At the G0W0@ωB97X-D3(BJ)//ωB97X-D3(BJ) level, gaseous Rh(acac)(chd) (name: (acetylacetonato)(1,3-cyclohexadiene)rhodium) (remark: not checked against measurements) shows a binding energy of occupied level 7 (counted from the highest, with levels of like energy grouped) of 10.5 eV, a binding energy of occupied level 8 (counted from the highest, with levels of like energy grouped) of 11.4 eV, a binding energy of occupied level 9 (counted from the highest, with levels of like energy grouped) of 12.1 eV, a binding energy of occupied level 10 (counted from the highest, with levels of like energy grouped) of 12.2 eV, a binding energy of occupied level 11 (counted from the highest, with levels of like energy grouped) of 12.8 eV and a binding energy of occupied level 12 (counted from the highest, with levels of like energy grouped) of 12.8 eV.
According to r²SCAN, bismuth interstitial in amorphous W2C (largest interstitial voids as initial sites, relaxed, arithmetic mean over sites) (remark: a learned potential made the glass) has a Bader charge of Bi (at rest) of 0.17 e, a Bader volume of Bi (at rest) of 19.9 Å³, a magnetic moment of Bi (at rest) of 0 μB and a distance from Bi to its nearest atom (at rest) of 2.50 Å.